Computed values

formula, system, theory, bond order (Wiberg) of the Si–O linkage to the departing fragment, charge of the central Si in Knizia's intrinsic atomic orbital scheme [e], IAO atomic charge on the departing O atom [e]
the second transition state in the aqueous cleavage of the Si-O bond of Si(OH)3-OSiH3 (a cluster model of SiO2) by F⁻, "1 further explicit water, etchant at 1 mol/L, associative path; at this point: Si-O breaks", ωB97M-V/SMD//B3LYP-D4, 0.17, 1.96, -1.08